- Sc3TiN4 (Cmmm), neutral N vacancy, N-rich: r²SCAN defect formation enthalpy ΔH<sub>f</sub> 3.85 eV
- Mg2Ti3O8 (P63mc), neutral Ti vacancy, Ti-rich: r²SCAN defect formation enthalpy ΔH<sub>f</sub> 12.92 eV
- La2AuSb4 (P-4m2), neutral La vacancy, La-rich: r²SCAN defect formation enthalpy ΔH<sub>f</sub> 5.39 eV
- Ru<sub>3</sub>Sr<sub>5</sub>H<sub>16</sub> (#160), point defect V<sub>Ru</sub><sup>×</sup>, Ru-rich: r²SCAN defect formation enthalpy ΔH<sub>f</sub> 0.63 eV
- HfPdO<sub>4</sub> (#13), point defect V<sub>O</sub><sup>×</sup>, O-rich: r²SCAN defect formation enthalpy ΔH<sub>f</sub> 2.41 eV
- NbBa<sub>2</sub>TlO<sub>6</sub> (#225), point defect V<sub>O</sub><sup>×</sup>, O-rich: r²SCAN defect formation enthalpy ΔH<sub>f</sub> 2.52 eV
- Pd<sub>17</sub>La<sub>2</sub>Sr<sub>5</sub> (#164), point defect V<sub>Pd</sub><sup>×</sup>, Pd-rich: r²SCAN defect formation enthalpy ΔH<sub>f</sub> 0.88 eV
- WMnFeAl (F-43m), neutral Fe vacancy, Fe-rich: r²SCAN defect formation enthalpy ΔH<sub>f</sub> 2.21 eV